First-principles data

* Na₅InSe₄ (sodium indium selenide) [P2₁/m]: vdW-DF-cx electron effective mass 0.23 electron masses
* 24H-CdI₂ [P3m1], two-dimensional crystal, 1L: optB88-vdW electron effective mass 0.54 electron masses
* TaVMoWO11 [R3m]: PBE+D3(BJ) electron effective mass 0.82 electron masses
* SbAsI₆ [R3]: TASK electron effective mass 1.18 electron masses
* ferroelectric LiNbO3 [R3c]: GGA-PBEsol (remark: doubtful: the result may have an error that comes from the set-up or the analysis) electron effective mass 1.43 electron masses
* ZrSnSi2O8 [Immm]: RPBE electron effective mass 0.31 electron masses
* AlGaH₆ (aluminum gallium hydride) [Imma]: PBE+D3 electron effective mass 0.38 electron masses
* WSSe [P3m1], two-dimensional crystal, 2-layer: GGA-PBE (remark: doubtful) electron effective mass 0.60 electron masses